Compound; Space group; System; Method; Remark; Result
Na6CTe; P-6m2; -; HSE06; -; calculated band gap 0.0 eV
trigonal Zn2SSe; P3m1; biaxially strained by +0.75% in the (0001) plane; PBE; -; calculated smallest direct gap 1.709 eV
rhombohedral Al2AsSb; R3m; -; PBEsol; -; "hole mass (harmonic mean over directions) 0.191 m_e; shear modulus (Hill average) 32.90 GPa; Young's modulus (Hill average) 83.62 GPa; elastic constant C11 109.6 GPa; elastic constant C12 37.91 GPa"
Zn6SeS2Te3; P31m; +1.6% biaxial strain in the (0001) plane, other dimensions held; PBEsol; without LO-TO splitting; highest zone-center phonon frequency 290 cm⁻¹
Zr2CSn MAX phase; -; -; r2SCAN; -; lowest optical phonon at the zone centre (negative if imaginary) 68.27 cm⁻¹
hexagonal CuO; P63mc; -; PBE; -; "density of states within about 0.2 eV of the Fermi level 1.136 states/eV per atom; mean Fermi velocity 2.243 10⁵ m/s"
rhombohedral In4Al3GaS12; R3; -; PBE; -; hole mass (harmonic mean over directions) 0.699 m_e
monoclinic PdNi7Ge4Si4; Pm; -; PBEsol; -; density of states within about 0.4 eV of the Fermi level 0.294 states/eV per atom